Ru(0001), with a quarter layer of O in hcp hollows (2×2), band of the C-H stretch of CH3 bonded to N (the lower in wavenumber of 2 such; one mode per cell) at the reacting site after the step SiMe3(NMe2) → SiMe3* + NMe2*, 1.0 nm² cell
functional: r2SCAN+rVV10
remark: not checked against measurements; the product may have lower forms
IR band intensity per simulation cell (electric field along the surface normal): 5.3 km/mol

Si2CN4 [Aea2], interstitial Ar, with the pure elements as reservoirs
functional: r2SCAN with HSE06 band edges
remark: a lower state may be missing; not checked against measurements
formation energy ΔEf with the Fermi level at the center of the bandgap: 1.07 eV
ground-state defect charge for EF − EV = Eg/2: 0.00 e

amorphous In-Zn mixed oxide with a molar In-to-Zn ratio of 1:3, Zn atom (neighbours O at 1.95, 1.95, 2.01 and 2.04 Å; nearest metal Zn at 2.78 Å; 2.17 Å from the defect) at interstitial H (charge +1; as a hydroxyl; nearest metals Zn at 2.2 Å, Zn at 2.3 Å, Zn at 2.5 Å, Zn at 2.7 Å and Zn at 2.7 Å)
functional: r2SCAN ΔSCF
remark: not checked against measurements; a learned potential made the glass; without the cell's charged background, about 0.2 eV higher per unit of positive charge
ΔBE(Zn 2p) relative to the Zn mean in the defect-free film: -0.05 eV

elementary step Al(CH3)2Cl* + RuCl2(CO)3* → Al(CH3)2Cl2* + RuCl(CO)3* on Al/Ru-terminated RuAl(110)
functional: rev-vdW-DF2
remark: this method puts whole depositions too far uphill; a bond is so stretched that an adsorbate may be little more than its pieces
reaction energy E_rxn, non-interacting separate adsorbates: -0.46 eV